At the ωB97M-V level, the gas-phase reaction TaH5 + NH3 → TaH4(NH2) + H2 shows a magnitude of the imaginary frequency at the transition state of 1385 cm^-1, an internuclear distance of the partially broken N-H bond in the activated complex of 1.283 Å, an internuclear distance of the partially broken Ta-H bond in the activated complex of 1.861 Å, a R(H-H) at the transition state, bond formation of 1.106 Å and a Ta-N distance of the forming bond at the TS of 2.122 Å.